DFT results

When Ca3LaFe4C4 (space group I4mm) is calculated with MACE-MPA-0 (machine-learned potential), the lowest optical phonon at the zone centre (negative if imaginary) is 75.52 cm⁻¹.

We ran GFN1-xTB (tight binding) on In5AlP6 (space group P3m1) and found that its lowest optical phonon at the zone centre (negative if imaginary) is 30.84 cm⁻¹.

We ran hybrid DFT (HSE06) on L12 TiPd3 (space group Pm-3m) ((001) in-plane biaxial strain of -1%) and found that its lowest optical phonon at the zone centre (negative if imaginary) is 125.7 cm⁻¹.

We ran DFT (r2SCAN) on mercuric telluride (HgTe) (space group F-43m) (uniaxial strain ε = +1% along [111]) and found that its lowest optical phonon at the zone centre (negative if imaginary) is 99.21 cm⁻¹.

When CuAu (space group P6/mmm) is calculated with SOGGA, the lowest optical phonon at the zone centre (negative if imaginary) is -53.64 cm⁻¹.

When LaSnSbO6 (space group P312) is calculated with PET-MAD-S 1.6 (machine-learned potential), the lowest optical phonon at the zone centre (negative if imaginary) is 132.5 cm⁻¹, the mean lattice thermal conductivity at 300 K is 8.731 W/(m K), the lattice thermal conductivity across the c axis at 300 K is 9.701 W/(m K), the lattice thermal conductivity along the c axis at 300 K is 6.789 W/(m K) and the mean lattice thermal conductivity at 300 K with a single isotope of each element is 8.791 W/(m K).

We ran GFN1-xTB (tight binding) on Sn6Si3Ge (space group R3m) (at 6 GPa) and found that its lowest optical phonon at the zone centre (negative if imaginary) is -35.43 cm⁻¹.

When Mg2LuZn4 (space group I4/mmm) is calculated with DFT (PBEsol), the lowest optical phonon at the zone centre (negative if imaginary) is 44.74 cm⁻¹.

We ran DFT (PBEsol) on CdTa2O6 (space group C2/m) and found that its lowest optical phonon at the zone centre (negative if imaginary) is 79.29 cm⁻¹, its mean electronic relative permittivity is 4.525 and its long-wavelength refractive index (mean over directions) is 2.127.

We ran DFT (r2SCAN) on Hf3Nb5Ru4 (space group I4/mmm) (+2% [001] uniaxial strain, lateral dimensions fixed) and found that its lowest optical phonon at the zone centre (negative if imaginary) is 75.83 cm⁻¹.

When ordered Zr0.75Ti0.25O2 (space group P-43m) is calculated with DFT (r2SCAN), the lowest optical phonon at the zone centre (negative if imaginary) is 140.5 cm⁻¹, the mean electronic relative permittivity is 5.326, the long-wavelength refractive index (mean over directions) is 2.308 and the birefringence (extraordinary less ordinary index) is 0.000.

When HfTiAl2 (space group P4/mmm) (+4.5% shear strain between [001] and [110]) is calculated with DFT (r2SCAN), the lowest optical phonon at the zone centre (negative if imaginary) is 208.9 cm⁻¹.